| compound | space group | theory | remark | energy of mixing from Ba2ScNbO6 and Sr2ScNbO6 in the P4/mmm structure [meV/atom] |
|---|---|---|---|---|
| Ba3SrSc2Nb2O12 | P4mm | PBEsol0 | doubtful: it includes the strain energy of another functional's geometry | 0.811 |
| BaSr3Sc2Nb2O12 | P4mm | PBEsol0 | doubtful: it includes the strain energy of another functional's geometry | 1.090 |